[transition-state theory on r2SCAN+rVV10] clean (110) surface of tungsten, tris(dimethylamino)silane adsorbed on a full inhibitor layer of aniline (bound by aniline → C6H6N* + ½ H2; 2.7 per nm²), surface cell area 1.48 nm², p = 10 Pa (remark: not checked against measurements; with estimated vibrations): log10 of the equilibrium fractional coverage by the intact molecule at 250 °C, ignoring reactions = -7.0